crystal, theory, shortest distance across [Å], interface dipole [eV]
"Pm-3m CoGa(110) on P63/mmc MnTe(10-12), fit 2", r²SCAN+rVV10, 2.43, 0.908
Sr2Si(001) [Pnma] covered by Cr2AlC(0001) [P63/mmc], r²SCAN+rVV10, 2.50, 2.42
Fd-3m LaRu2(111) on P-4m2 HgCdTe2(001) [zincblende (100)], r²SCAN+rVV10, 2.63, -1.40
"LaYO3(110) [Pnma] covered by Zr(0001) [P63/mmc], fit 4", r²SCAN+rVV10, 2.03, 3.32
AgScO2(0001) [R-3m] covered by Re(0001) [P63/mmc], r²SCAN+rVV10, 2.72, 1.10
Pm-3m Sc3InN(111) on P-3m1 La2O3(0001), r²SCAN+rVV10, 2.05, 2.77
"PrOI(001) [P4/nmm] covered by Pb(100) [Fm-3m], fit 2", r²SCAN+rVV10, 3.86, 0.200
CdZnTe2(100) [P-4m2] [zincblende (110)] covered by ZrW2(110) [Fd-3m], r²SCAN+rVV10, 2.59, -0.944